Simulation summary

[r2SCAN+rVV10] RbLiGeBr4 (P21/m): ΔE(VB1–VB2) = 0.28 eV
[r2SCAN+rVV10] K2MnU2S6 (C2/m): saturation magnetic polarisation Js = 0.35 T, spin polarization at the Fermi level = 100 %